Relaxed structures from a DFT study of these cases:
- an O vacancy with added H and Cl near the interface of SiO2 on Si(001) (model 2)
- an O vacancy near the interface of SiO2 on Si(001) (model 2)

They can include metastable forms and reference structures, such as a clean host or a free molecule. Learned potentials proposed many of the starting structures, and made any amorphous part.

A periodic cell (ClH7O83Si167, charge +2), relaxed in r2SCAN:
258
Lattice="12.1738 0 0 0 12.1738 0 0.0833 -0.0539 29.9199" pbc="T T T"
H 12.142 8.167 0.055
Si 9.073 6.925 0.18
Si 7.022 10.73 0.516
Si 4.122 5.237 0.642
O 7.863 7.903 0.671
Si 0.939 0.392 0.796
O 8.621 5.543 0.9
H 3.526 1.222 1.115
Si 10.072 2.988 1.073
O 3.88 6.785 1.059
Si 11.165 7.736 1.069
O 2.04 11.404 1.147
Si 4.915 1.745 1.195
Si 0.034 4.079 1.194
Si 10.908 11.627 1.245
Si 7.316 8.832 1.916
O 2.977 9.081 1.901
Si 6.148 0.035 2.192
Si 8.739 4.573 2.212
Si 1.137 2.319 2.281
Si 4.744 3.744 2.348
Si 12.057 6.048 2.442
Si 3.546 7.632 2.406
Si 10.984 9.63 2.448
Si 9.915 1.127 2.472
Si 2.509 10.55 2.452
Si 6.74 4.261 3.519
Si 5.594 7.987 3.512
Si 7.923 0.648 3.627
Si 9.021 9.177 3.622
Si 4.358 11.489 3.608
Si 2.963 2.992 3.658
Si 1.786 6.652 3.698
Si 10.274 5.446 3.806
Si 0.616 10.211 3.825
Si 11.643 1.808 3.855
Si 6.134 6.112 4.89
Si 3.679 1.153 4.967
Si 7.305 2.467 4.981
Si 2.4 4.816 5.038
Si 9.635 7.332 5.03
Si 4.934 9.699 5.008
Si 8.481 10.982 5.016
Si 10.975 3.647 5.149
Si 0.033 12.094 5.119
Si 1.219 8.408 5.154
Si 5.483 1.83 6.344
Si 4.285 5.473 6.302
Si 1.884 0.571 6.399
Si 9.102 3.038 6.414
Si 7.847 6.705 6.409
Si 11.485 7.885 6.427
Si 3.088 9.091 6.398
Si 6.693 10.361 6.409
Si 10.325 11.543 6.404
Si 0.613 4.272 6.475
Si 6.081 0.01 7.743
Si 4.883 3.657 7.715
Si 3.672 7.259 7.74
Si 9.734 1.2 7.757
Si 1.252 2.4 7.763
Si 8.5 4.873 7.762
Si 12.146 6.087 7.809
Si 7.27 8.529 7.773
Si 10.928 9.72 7.777
Si 2.461 10.915 7.76
Si 7.911 0.602 9.104
Si 11.578 1.803 9.107
Si 3.058 3.055 9.11
Si 6.673 4.264 9.127
Si 10.306 5.476 9.15
Si 1.816 6.729 9.12
Si 5.441 7.922 9.132
Si 9.097 9.139 9.133
Si 0.609 10.345 9.108
Si 4.261 11.592 9.11
Si 3.655 1.221 10.491
Si 7.293 2.404 10.461
Si 10.954 3.62 10.465
Si 2.432 4.885 10.457
Si 6.082 6.105 10.487
Si 9.715 7.32 10.49
Si 1.203 8.54 10.508
Si 4.825 9.757 10.476
Si 8.527 10.969 10.495
Si 12.193 12.153 10.494
Si 9.113 2.988 11.814
Si 0.588 4.289 11.808
Si 4.235 5.511 11.831
Si 6.658 10.403 11.79
Si 1.84 0.603 11.873
Si 5.477 1.82 11.856
Si 7.889 6.748 11.855
Si 11.52 7.962 11.854
Si 3.007 9.209 11.873
Si 10.374 11.558 11.869
Si 8.506 4.839 13.103
Si 9.758 1.192 13.233
Si 1.25 2.477 13.154
Si 4.901 3.679 13.168
Si 12.094 6.101 13.158
Si 3.618 7.345 13.173
Si 7.282 8.63 13.17
Si 6.038 12.143 13.231
Si 10.961 9.753 13.301
Si 2.415 10.978 13.34
Si 11.62 1.908 14.534
Si 3.085 3.055 14.512
Si 6.718 4.302 14.528
Si 10.244 5.467 14.506
Si 1.724 6.783 14.458
Si 5.459 7.996 14.49
Si 7.883 0.543 14.556
Si 9.052 9.266 14.609
Si 0.58 10.388 14.748
Si 4.279 11.529 14.72
Si 2.554 5 15.704
Si 9.274 7.238 15.744
Si 7.444 2.46 15.79
Si 6.296 6.239 15.804
Si 11.027 3.726 15.935
Si 12.16 0.164 16.004
Si 3.714 1.287 15.959
Si 1.1 8.438 16.045
Si 4.826 9.6 16.103
Si 8.468 11.023 16.142
O 7.797 6.749 16.392
H 11.74 6.026 16.722
Si 11.281 7.415 16.99
Si 0.84 4.296 17.146
Si 4.199 6.047 17.053
Si 10.11 0.293 17.236
Si 5.644 2.021 17.182
Si 9.349 2.613 17.19
Si 1.896 0.656 17.335
Si 3.192 8.252 17.322
Si 6.708 10.004 17.521
O 5.517 3.454 17.947
H 2.3 11.572 18.019
O 6.064 0.934 18.303
Si 1.693 2.656 18.545
O 9.027 3.325 18.642
O 11.025 7.555 18.588
Si 4.353 4.335 18.667
Cl 0.998 5.618 18.81
O 3.158 3.267 18.942
O 3.042 8.56 18.922
O 10.331 10.037 18.855
Si 6.023 11.655 19.011
Si 10.618 11.565 19.324
O 6.268 7.07 19.442
Si 7.124 8.47 19.401
Si 10.249 8.583 19.55
O 4.536 11.429 19.611
O 8.699 8.152 19.677
O 12.161 11.747 19.818
O 0.752 2.67 19.857
O 4.879 4.895 20.083
O 7.09 11.644 20.229
Si 8.977 3.12 20.256
Si 2.997 8.333 20.536
O 8.063 1.841 20.598
Si 5.411 6.322 20.629
H 6.603 9.239 20.551
O 9.684 11.927 20.599
O 2.37 0.033 20.849
O 10.473 2.812 20.761
O 11.057 8.682 20.931
Si 8.216 0.295 21.035
O 8.341 4.395 21.024
O 4.12 7.244 20.989
O 1.501 7.927 20.985
Si 3.705 11.287 20.992
Si 12.016 2.667 21.187
O 3.333 9.74 21.233
Si 0.792 12.08 21.202
Si 0.06 7.9 21.727
O 11.744 6.365 21.774
O 0.169 1.239 21.875
O 6.378 5.949 21.879
O 0.173 3.836 22.227
O 0.666 10.882 22.25
O 4.628 11.742 22.227
Si 7.382 4.736 22.303
H 8.049 0.117 22.477
O 6.589 3.383 22.732
Si 12.04 5.26 22.904
O 0.102 8.585 23.202
O 8.253 5.188 23.596
Si 12.229 10.17 23.552
O 1.174 5.755 23.693
Si 4.619 0.011 23.778
O 4.957 1.582 23.789
O 10.727 10.737 23.773
O 10.834 5.253 23.962
Si 6.131 2.629 24.094
O 3.153 11.884 24.394
Si 9.457 4.758 24.599
O 5.727 11.406 24.645
O 9.581 3.146 24.723
O 7.355 1.826 24.806
O 8.223 10.624 24.761
O 5.598 6.356 24.928
O 6.327 8.877 24.933
O 0.974 10.473 24.857
O 3.251 5.164 25.004
Si 9.745 11.077 25.012
O 5.545 3.746 25.094
O 9.688 0.515 25.236
Si 1.667 5.37 25.167
Si 6.744 10.382 25.338
Si 8.853 1.891 25.428
Si 4.762 5.088 25.483
Si 2.399 10.952 25.47
O 0.98 3.95 25.593
Si 6.061 7.593 25.857
O 3.325 9.682 25.862
O 9.25 5.436 26.062
O 1.302 6.589 26.178
O 10.324 10.154 26.209
O 2.916 2.4 26.552
Si 1.386 2.88 26.746
O 7.405 7.224 26.678
O 0.455 1.53 26.808
O 4.889 7.901 26.93
O 2.159 11.725 26.87
O 8.769 2.212 27.012
O 6.694 10.518 26.976
H 3.641 2.666 27.127
O 4.749 5.159 27.104
Si 8.303 6.01 27.24
Si 3.745 8.977 27.266
O 12.035 8.478 27.484
Si 1.111 7.407 27.561
Si 11.145 9.848 27.551
Si 0.913 0.204 27.651
O 7.331 4.805 27.749
O 2.445 8.268 27.915
O 12.015 11.185 27.854
O 5.455 2.913 28.067
O 1.161 3.667 28.131
Si 5.795 4.506 28.131
O 5.512 0.282 28.25
O 4.418 10.044 28.303
Si 5.831 10.855 28.327
O 9.291 0.129 28.486
Si 8.88 1.698 28.519
O 9.162 6.588 28.499
O 0.927 6.262 28.719
O 10.018 9.757 28.749
Si 5.876 1.664 29.016
O 1.283 0.718 29.154
O 7.468 1.793 29.298
Si 1.324 4.772 29.268
O 9.888 2.619 29.392
O 5.509 5.117 29.597
Si 9.399 11.063 29.556
O 2.889 4.711 29.747

A periodic cell (ClH7O83Si167, charge +1, net moment 1 μB), relaxed in r2SCAN:
258
Lattice="12.1738 0 0 0 12.1738 0 0.0833 -0.0539 29.9199" pbc="T T T"
H 12.133 8.17 0.054
Si 9.068 6.936 0.189
Si 7.022 10.736 0.528
Si 4.116 5.241 0.652
O 7.855 7.917 0.665
Si 0.934 0.397 0.804
O 8.609 5.556 0.907
H 3.522 1.226 1.118
Si 10.061 2.996 1.079
O 3.877 6.792 1.057
Si 11.162 7.744 1.076
O 2.039 11.411 1.145
Si 4.91 1.75 1.205
Si 0.024 4.086 1.203
Si 10.905 11.633 1.25
Si 7.313 8.835 1.927
O 2.979 9.088 1.893
Si 6.143 0.043 2.201
Si 8.732 4.582 2.217
Si 1.13 2.325 2.286
Si 4.738 3.75 2.357
Si 12.051 6.056 2.449
Si 3.541 7.639 2.408
Si 9.912 1.137 2.473
Si 10.985 9.641 2.455
Si 2.507 10.555 2.454
Si 6.735 4.268 3.525
Si 5.587 7.993 3.51
Si 7.92 0.655 3.63
Si 9.022 9.183 3.62
Si 4.351 11.492 3.612
Si 2.955 2.998 3.665
Si 1.786 6.663 3.698
Si 10.268 5.453 3.81
Si 0.621 10.215 3.826
Si 11.638 1.81 3.862
Si 6.127 6.119 4.894
Si 3.671 1.159 4.97
Si 7.3 2.473 4.985
Si 2.39 4.827 5.042
Si 9.631 7.341 5.035
Si 4.931 9.706 5.012
Si 8.479 10.989 5.016
Si 0.033 12.101 5.121
Si 10.966 3.652 5.15
Si 1.216 8.417 5.159
Si 5.477 1.831 6.347
Si 4.281 5.476 6.305
Si 1.88 0.569 6.405
Si 9.099 3.039 6.419
Si 7.846 6.706 6.409
Si 11.487 7.887 6.429
Si 3.09 9.091 6.401
Si 6.691 10.362 6.409
Si 10.323 11.544 6.403
Si 0.608 4.273 6.477
Si 6.078 0.012 7.742
Si 4.874 3.659 7.717
Si 3.668 7.264 7.743
Si 9.729 1.201 7.758
Si 1.243 2.402 7.764
Si 8.492 4.875 7.766
Si 12.136 6.089 7.812
Si 7.268 8.532 7.774
Si 10.925 9.726 7.776
Si 2.46 10.919 7.762
Si 7.909 0.597 9.106
Si 11.574 1.797 9.112
Si 3.052 3.05 9.114
Si 6.671 4.259 9.131
Si 1.815 6.723 9.122
Si 5.444 7.918 9.134
Si 9.098 9.135 9.132
Si 0.606 10.341 9.11
Si 4.26 11.586 9.113
Si 10.305 5.47 9.154
Si 3.649 1.217 10.492
Si 7.285 2.399 10.466
Si 10.944 3.615 10.47
Si 2.425 4.883 10.461
Si 6.077 6.102 10.49
Si 9.71 7.32 10.49
Si 1.2 8.539 10.506
Si 4.825 9.758 10.474
Si 8.523 10.967 10.494
Si 12.188 12.149 10.498
Si 9.11 2.977 11.82
Si 0.586 4.277 11.81
Si 4.236 5.5 11.835
Si 6.657 10.392 11.792
Si 1.837 0.592 11.877
Si 5.472 1.808 11.859
Si 7.891 6.738 11.856
Si 11.519 7.95 11.855
Si 3.009 9.197 11.872
Si 10.37 11.547 11.873
Si 8.5 4.831 13.106
Si 9.749 1.181 13.239
Si 1.243 2.466 13.158
Si 4.894 3.668 13.174
Si 12.089 6.092 13.159
Si 3.615 7.34 13.171
Si 7.278 8.625 13.168
Si 6.032 12.133 13.234
Si 10.957 9.743 13.303
Si 2.412 10.967 13.341
Si 11.616 1.893 14.536
Si 3.082 3.041 14.515
Si 6.72 4.287 14.529
Si 10.244 5.453 14.509
Si 1.727 6.767 14.456
Si 5.462 7.978 14.492
Si 7.876 0.528 14.56
Si 9.047 9.248 14.611
Si 0.577 10.372 14.749
Si 4.274 11.514 14.724
Si 2.545 4.986 15.707
Si 9.269 7.223 15.747
Si 7.436 2.446 15.797
Si 6.291 6.225 15.804
Si 11.02 3.711 15.939
Si 12.157 0.149 16.007
Si 3.708 1.274 15.966
Si 1.098 8.42 16.044
Si 4.821 9.583 16.104
Si 8.465 11.009 16.142
O 7.794 6.732 16.4
H 11.733 6.008 16.74
Si 11.277 7.399 16.991
Si 0.836 4.28 17.149
Si 4.196 6.029 17.054
Si 10.104 0.281 17.235
Si 5.638 2.008 17.185
Si 9.345 2.599 17.19
Si 1.89 0.642 17.34
Si 3.187 8.234 17.322
Si 6.704 9.992 17.519
O 5.509 3.437 17.962
H 2.288 11.556 18.025
O 6.058 0.92 18.309
Si 1.686 2.643 18.546
O 9.025 3.309 18.648
O 11.026 7.547 18.593
Si 4.344 4.323 18.671
Cl 0.997 5.603 18.82
O 3.035 8.548 18.925
O 10.325 10.029 18.864
O 3.149 3.256 18.955
Si 6.02 11.641 19.011
Si 10.611 11.559 19.323
O 6.264 7.059 19.444
Si 7.121 8.46 19.395
Si 10.245 8.573 19.551
O 4.533 11.416 19.618
O 8.696 8.14 19.681
O 12.154 11.74 19.825
O 0.748 2.655 19.864
O 4.873 4.883 20.089
O 7.082 11.634 20.236
Si 8.973 3.109 20.259
Si 2.992 8.322 20.536
H 6.601 9.224 20.55
O 8.057 1.833 20.61
Si 5.405 6.312 20.628
O 9.679 11.921 20.601
O 10.467 2.804 20.775
O 2.366 0.022 20.858
O 11.05 8.672 20.936
Si 8.211 0.285 21.038
O 8.339 4.387 21.027
O 4.116 7.235 20.993
O 1.497 7.917 20.995
Si 3.7 11.275 20.995
Si 12.012 2.658 21.192
O 3.326 9.729 21.238
Si 0.786 12.072 21.206
Si 12.227 7.892 21.731
O 11.736 6.357 21.781
O 0.165 1.231 21.885
O 6.373 5.942 21.88
O 0.169 3.827 22.234
O 4.622 11.729 22.233
Si 7.378 4.73 22.303
O 0.658 10.874 22.254
H 8.046 0.104 22.48
O 6.587 3.377 22.736
Si 12.034 5.252 22.909
O 0.093 8.579 23.207
O 8.248 5.185 23.598
Si 12.222 10.163 23.557
O 1.167 5.752 23.698
Si 4.613 0.004 23.781
O 4.952 1.576 23.788
O 10.72 10.732 23.779
O 10.829 5.245 23.969
Si 6.124 2.624 24.097
O 3.147 11.882 24.398
Si 9.449 4.756 24.604
O 9.57 3.143 24.726
O 5.72 11.403 24.652
O 7.346 1.822 24.813
O 8.216 10.622 24.768
O 5.593 6.354 24.933
O 6.322 8.875 24.941
O 0.969 10.468 24.86
O 3.244 5.169 25.009
Si 9.738 11.074 25.018
O 5.534 3.744 25.091
O 9.68 0.513 25.238
Si 1.66 5.373 25.173
Si 6.738 10.381 25.349
Si 8.845 1.888 25.435
Si 4.756 5.086 25.488
Si 2.393 10.951 25.476
O 0.973 3.953 25.6
Si 6.055 7.591 25.864
O 3.32 9.683 25.869
O 9.241 5.434 26.066
O 1.294 6.595 26.18
O 10.318 10.152 26.214
O 2.916 2.414 26.545
O 7.398 7.221 26.684
O 0.453 1.534 26.811
Si 1.385 2.884 26.753
O 4.88 7.899 26.933
O 2.154 11.729 26.871
O 8.763 2.212 27.016
O 6.688 10.517 26.984
H 3.635 2.648 27.141
O 4.745 5.157 27.107
Si 8.297 6.008 27.249
Si 3.74 8.978 27.274
O 12.029 8.48 27.487
Si 1.103 7.409 27.568
Si 11.137 9.85 27.56
Si 0.908 0.207 27.658
O 7.324 4.802 27.752
O 2.438 8.27 27.918
O 12.01 11.188 27.851
O 5.446 2.91 28.069
O 1.163 3.668 28.137
Si 5.787 4.503 28.138
O 5.506 0.282 28.255
O 4.416 10.044 28.308
Si 5.83 10.854 28.343
O 9.287 0.134 28.488
Si 8.875 1.702 28.526
O 9.157 6.588 28.504
O 0.921 6.261 28.718
O 10.011 9.764 28.754
Si 5.867 1.663 29.027
O 1.279 0.722 29.157
O 7.46 1.796 29.3
Si 1.318 4.773 29.28
O 9.879 2.63 29.393
O 5.502 5.116 29.601
Si 9.395 11.071 29.567
O 2.885 4.716 29.751

A periodic cell (ClH7O83Si167, charge +1, net moment 1 μB), relaxed in r2SCAN:
258
Lattice="12.1738 0 0 0 12.1738 0 0.0833 -0.0539 29.9199" pbc="T T T"
H 12.129 8.174 0.061
Si 9.072 6.936 0.201
Si 7.018 10.736 0.523
Si 4.115 5.235 0.661
O 7.857 7.919 0.663
Si 0.934 0.393 0.805
O 8.609 5.561 0.924
H 3.524 1.221 1.114
Si 10.069 2.994 1.083
O 3.868 6.784 1.061
Si 11.165 7.74 1.086
O 2.039 11.404 1.143
Si 4.91 1.748 1.208
Si 0.033 4.082 1.206
Si 10.905 11.628 1.248
Si 7.312 8.833 1.925
O 2.982 9.08 1.894
Si 6.144 0.038 2.2
Si 8.738 4.574 2.224
Si 1.136 2.317 2.289
Si 4.739 3.743 2.364
Si 3.542 7.632 2.413
Si 9.918 1.132 2.475
Si 12.057 6.049 2.455
Si 10.985 9.638 2.458
Si 2.509 10.547 2.451
Si 6.741 4.253 3.529
Si 5.592 7.98 3.511
Si 7.926 0.642 3.628
Si 9.024 9.171 3.621
Si 4.355 11.479 3.611
Si 2.96 2.984 3.672
Si 1.792 6.65 3.705
Si 10.277 5.438 3.816
Si 0.627 10.202 3.826
Si 11.646 1.796 3.864
Si 6.133 6.104 4.896
Si 3.679 1.143 4.972
Si 7.309 2.457 4.986
Si 2.398 4.812 5.048
Si 9.637 7.327 5.036
Si 4.935 9.692 5.012
Si 8.484 10.974 5.014
Si 0.044 12.085 5.12
Si 10.977 3.636 5.154
Si 1.221 8.405 5.161
Si 5.489 1.808 6.347
Si 4.292 5.454 6.311
Si 1.892 0.545 6.408
Si 9.111 3.015 6.419
Si 7.855 6.687 6.411
Si 11.494 7.865 6.432
Si 3.098 9.07 6.404
Si 6.7 10.341 6.408
Si 10.335 11.518 6.396
Si 0.62 4.249 6.484
Si 6.09 -0.01 7.742
Si 9.746 1.171 7.75
Si 4.886 3.632 7.719
Si 3.679 7.244 7.746
Si 1.256 2.376 7.768
Si 8.506 4.853 7.763
Si 12.148 6.066 7.814
Si 7.278 8.513 7.774
Si 10.932 9.703 7.777
Si 2.47 10.894 7.766
Si 7.934 0.557 9.097
Si 11.587 1.758 9.111
Si 3.068 3.011 9.12
Si 6.688 4.228 9.126
Si 1.828 6.694 9.125
Si 5.458 7.897 9.137
Si 9.108 9.107 9.136
Si 0.616 10.31 9.112
Si 4.277 11.554 9.113
Si 10.318 5.441 9.155
Si 7.316 2.36 10.445
Si 3.658 1.17 10.5
Si 10.955 3.576 10.46
Si 2.444 4.848 10.456
Si 6.1 6.076 10.479
Si 9.729 7.293 10.491
Si 1.217 8.512 10.507
Si 4.848 9.736 10.485
Si 8.534 10.934 10.504
Si 12.193 12.111 10.504
Si 5.514 1.748 11.828
Si 9.127 2.938 11.817
Si 0.603 4.222 11.793
Si 4.264 5.464 11.821
Si 6.678 10.359 11.819
Si 1.843 0.529 11.889
Si 7.909 6.707 11.853
Si 11.54 7.92 11.859
Si 3.026 9.17 11.871
Si 10.378 11.506 11.889
Si 1.253 2.411 13.148
Si 4.955 3.611 13.113
Si 8.522 4.802 13.094
Si 12.119 6.042 13.128
Si 9.747 1.142 13.246
Si 3.655 7.317 13.15
Si 7.309 8.584 13.186
Si 10.972 9.703 13.324
Si 6.041 12.103 13.259
Si 2.404 10.902 13.378
Si 3.157 2.953 14.426
Si 1.782 6.675 14.405
Si 11.622 1.83 14.533
Si 6.741 4.249 14.507
Si 10.28 5.412 14.482
Si 5.486 7.948 14.5
Si 7.879 0.51 14.599
Si 9.077 9.195 14.644
Si 4.267 11.477 14.745
Si 0.573 10.271 14.82
Si 2.685 4.89 15.579
Si 7.444 2.449 15.831
Si 6.313 6.178 15.792
Si 9.307 7.135 15.756
Si 11.042 3.679 15.891
Si 3.7 1.252 15.967
Si 12.156 0.107 16.052
Si 1.092 8.215 16.056
Si 4.83 9.552 16.11
Si 8.47 10.973 16.166
O 7.821 6.659 16.384
Si 0.888 4.356 16.92
Si 4.224 5.983 17.026
Si 5.612 2.005 17.188
Si 9.374 2.599 17.221
Si 11.14 7.544 17.172
Si 10.106 0.235 17.286
Si 3.198 8.17 17.288
Si 1.85 0.777 17.375
Si 6.704 9.982 17.55
H 0.923 5.629 17.681
O 5.374 3.354 18.065
O 10.918 8.868 18.102
O 6.088 0.881 18.244
H 2.25 11.748 18.151
Si 1.556 2.852 18.525
Cl 10.887 6.027 18.621
O 9.053 3.331 18.667
Si 4.288 4.361 18.723
O 3.045 8.505 18.886
Si 6.052 11.657 19.044
O 2.968 3.475 19.081
Si 7.18 8.435 19.362
O 6.241 7.098 19.47
O 8.752 7.985 19.462
Si 10.105 8.873 19.513
Si 10.416 11.779 19.523
O 4.55 11.445 19.627
O 0.463 2.897 19.726
O 9.61 10.384 19.659
O 12.007 11.714 19.895
O 4.862 4.943 20.116
Si 8.872 3.291 20.283
O 7.105 11.791 20.273
Si 2.969 8.34 20.499
O 7.804 2.129 20.636
H 6.844 9.236 20.563
O 9.665 0.436 20.69
Si 5.384 6.373 20.663
O 11.117 8.6 20.712
O 2.311 0.079 20.763
O 1.495 7.851 20.929
O 10.324 3.057 20.954
O 8.23 4.608 20.981
O 4.108 7.308 21.018
Si 3.637 11.319 20.954
Si 8.093 0.606 21.083
Si 0.742 -0.017 21.18
Si 11.902 2.807 21.164
O 3.213 9.781 21.165
Si 12.218 7.892 21.64
O 0.144 1.363 21.762
O 11.694 6.383 21.806
O 6.3 6.044 21.96
O 0.22 3.894 22.234
O 4.524 11.748 22.223
Si 7.343 4.85 22.332
O 0.683 11.04 22.317
H 7.912 0.387 22.52
O 6.59 3.481 22.793
Si 12.038 5.296 22.934
O 0.07 8.665 23.072
Si 12.222 10.218 23.533
O 8.271 5.279 23.594
O 4.966 1.595 23.741
O 1.166 5.817 23.717
Si 4.587 0.031 23.766
O 10.713 10.765 23.773
O 10.849 5.251 24.008
Si 6.109 2.662 24.108
O 3.134 11.927 24.428
Si 9.444 4.794 24.609
O 5.705 11.405 24.602
O 9.526 3.178 24.716
O 8.206 10.647 24.75
O 7.317 1.849 24.837
O 6.325 8.882 24.937
O 0.971 10.445 24.853
O 3.244 5.238 25.026
O 5.631 6.346 24.967
Si 9.725 11.101 25.011
O 5.475 3.735 25.127
O 9.661 0.541 25.231
Si 1.657 5.41 25.185
Si 6.724 10.399 25.323
Si 8.825 1.917 25.437
Si 4.748 5.106 25.516
Si 2.382 10.962 25.476
O 0.994 3.972 25.59
Si 6.067 7.608 25.877
O 3.326 9.703 25.863
O 9.235 5.461 26.075
O 1.269 6.613 26.203
O 10.307 10.176 26.205
O 2.915 2.42 26.572
O 7.406 7.262 26.714
O 0.453 1.555 26.811
Si 1.385 2.906 26.753
O 4.877 7.916 26.93
O 2.129 11.725 26.876
O 8.768 2.234 27.021
O 6.671 10.546 26.958
H 3.639 2.687 27.149
O 4.728 5.175 27.136
Si 8.296 6.031 27.261
Si 3.739 8.998 27.27
O 12.022 8.506 27.499
Si 1.097 7.434 27.587
Si 11.122 9.872 27.555
Si 0.894 0.225 27.66
O 7.314 4.827 27.75
O 2.435 8.297 27.918
O 11.981 11.218 27.851
O 5.445 2.926 28.078
O 1.145 3.703 28.127
Si 5.783 4.519 28.151
O 5.514 0.3 28.255
O 4.415 10.063 28.304
Si 5.831 10.871 28.331
O 9.271 0.144 28.492
Si 8.875 1.716 28.529
O 9.166 6.587 28.518
O 0.933 6.287 28.744
O 9.993 9.774 28.745
Si 5.87 1.679 29.032
O 1.272 0.73 29.16
O 7.462 1.823 29.305
Si 1.321 4.788 29.285
O 9.889 2.631 29.397
O 5.51 5.119 29.621
Si 9.385 11.079 29.568
O 2.89 4.709 29.749
